First-principles data

crystal; space group; system; theory; Seebeck coefficient at 600 K (doping 1e+18 per cm³) [μV/K]; Seebeck coefficient at 600 K (doping 1e+19 per cm³) [μV/K]; Seebeck coefficient at 600 K (doping 1e+20 per cm³) [μV/K]; Seebeck coefficient at 600 K (doping 1e+21 per cm³) [μV/K]
Ca1 Ge1 O8 P2; #15; holes; r2SCAN + SOC; 722; 524; 329; 154